DFT results

MgRbBO3 (space group P6_3/mmc, #194) was studied in DFT (PBEsol), where its energy of formation equals -2.36 eV per atom.

Within PBE+U, LiSbMn2O6 (space group P4mm, #99) is found to have an energy of formation of -1.72 eV per atom.

Within PET-OMat-S (machine-learned potential), Au3AgSn4 (space group P2/m) is found to have an energy of formation of -0.16 eV per atom.

Within DFT (PBE), AlGa2Sb3 (space group P6_3mc, #186) is found to have an energy of formation of -0.15 eV per atom.

Ti6TaNbSi8 (space group Pmm2, #25) was studied in r2SCAN meta-GGA, where its energy of formation equals -0.47 eV per atom.

Within AM05, ZrHf3Se8 (space group P-42m, #111) is found to have an energy of formation of -1.03 eV per atom.

Ru3W (space group R-3m, #166) was studied in r2SCAN+rVV10 (remark: doubtful: it includes the strain energy of another functional's geometry), where its energy of formation equals 0.42 eV per atom.

Within DFT (PBE), Cs2CaCl4 (space group I4/mmm) (remark: doubtful: it includes the strain energy of another functional's geometry) is found to have an energy of formation of -2.22 eV per atom.

Within DFT (PBEsol), BaLaRu2O6 (space group Fm-3m) (remark: doubtful: it includes the strain energy of another functional's geometry) is found to have an energy of formation of -1.94 eV per atom.

K2NiF4-type SnSr2O4 (space group I4/mmm, #139) was studied in DFT (PBEsol), where its energy of formation equals -2.45 eV per atom.

Within PBE+U, CrI2O7 (space group Cmcm, #63) is found to have an energy of formation of -1.14 eV per atom.

Ta2O5 (space group I4/mmm, #139) was studied in SevenNet-0 (machine-learned potential), where its energy of formation equals -2.78 eV per atom. In experiments on Ta2O5 (phase not stated), the formation enthalpy is -2100 kJ/mol (298 K).